DFT results

[r²SCAN] TaTiMoPd (P4mm): density of states N(E) averaged over approximately EF ± 0.2 eV = 0.724 states/eV per atom, average vF = 3.649 10⁵ m/s
[r²SCAN] rhombohedral Fe₃Si₂ (R3̄m), (0001) plane strained biaxially by -1.5%: density of states N(E) averaged over approximately EF ± 0.2 eV = 0.481 states/eV per atom, electron spin polarization in an energy window around EF = -15.82 %, largest atomic spin magnetic moment = 2.186 μB
[optB86b-vdW] AlBSb2 (R3m): density of states N(E) averaged over approximately EF ± 0.2 eV = 0.065 states/eV per atom
[GGA-PBEsol] trigonal LaErLi₂Si₂ (P3̄m1): density of states N(E) averaged over approximately EF ± 0.2 eV = 1.445 states/eV per atom, electron spin polarization in an energy window around EF = -80.87 %, largest atomic spin magnetic moment = 2.631 μB
[HSE] PbCd4S3Se2 (I4mm): density of states N(E) averaged over approximately EF ± 0.2 eV = 0.047 states/eV per atom
[GGA-PBEsol] tetragonal TiPdAu (I4mm), -3% strain along the [110] axis, no transverse cell relaxation: density of states N(E) averaged over approximately EF ± 0.2 eV = 0.496 states/eV per atom, average vF = 3.763 10⁵ m/s, ΔE vs. the undeformed cell = 16.92 meV atom⁻¹, uniaxial stress (tension positive) = -11.29 GPa
[r²SCAN] trigonal NiCoAl₄ (P3m1) (remark: doubtful): density of states N(E) averaged over approximately EF ± 0.2 eV = 0.436 states/eV per atom
[r²SCAN] Nb2C (P-3m1): density of states N(E) averaged over approximately EF ± 0.2 eV = 0.326 states/eV per atom
[HSE] tetragonal Ag₂CuGa₂ (I4mm): density of states N(E) averaged over approximately EF ± 0.2 eV = 0.282 states/eV per atom
[r²SCAN] tetragonal UAuP₂ (I4/mmm): density of states N(E) averaged over approximately EF ± 0.2 eV = 1.416 states/eV per atom, electron spin polarization in an energy window around EF = 67.95 %
[DFT-LDA] hexagonal Hf₄GaGeB₂ (P6̄m2): density of states N(E) averaged over approximately EF ± 0.2 eV = 0.549 states/eV per atom
[GGA-PBEsol] trigonal CoCu₂ (P3̄m1), (0001) plane strained biaxially by -3%: density of states N(E) averaged over approximately EF ± 0.2 eV = 0.747 states/eV per atom, average vF = 3.995 10⁵ m/s, electron spin polarization in an energy window around EF = -48.65 %, largest atomic spin magnetic moment = 1.410 μB, magnetocrystalline anisotropy energy (positive for an easy axis) = 0.010 meV atom⁻¹, magnetocrystalline anisotropy constant K (K > 0 for an easy axis) = 0.146 MJ/m³
[HISS] hexagonal Y₃PdNiCuSi₃ (P6̄), (0001) plane strained biaxially by +2.4%: density of states N(E) averaged over approximately EF ± 0.2 eV = 0.207 states/eV per atom, ΔE vs. the undeformed cell = 10.62 meV atom⁻¹, mean in-plane normal stress in the tension-positive convention = 3.996 GPa
[DFT-LDA] Ti2N2Se (P63/mmc), on the lattice of Hf2N2Se: density of states N(E) averaged over approximately EF ± 0.2 eV = 0.205 states/eV per atom
[HSE12s] tetragonal Sr₄Au₃Sb (I4/mmm): density of states N(E) averaged over approximately EF ± 0.2 eV = 0.518 states/eV per atom
[HSE06+D3(BJ)] 2Ha-TaSe₂: density of states N(E) averaged over approximately EF ± 0.2 eV = 0.660 states/eV per atom